Task: estimate the LAK result for alpha-PbCsBr<sub>3</sub> (+1.5% biaxial strain in (001), no Poisson relaxation).
Answer: calculated smallest direct gap 2.451 eV

Task: estimate the HSEsol result for Al<sub>3</sub>ScC<sub>3</sub> in No. 194 ((0001) plane strained biaxially by +2.25%).
Answer: calculated smallest direct gap 2.256 eV

Q: What does DFT-PBE give for ScAlO3 in R32 (at 8 GPa)?
A: The calculated smallest direct gap is 4.627 eV.

Q: What does PBEsol0 give for ScGaO3 in P63/mmc?
A: The calculated smallest direct gap is 5.165 eV.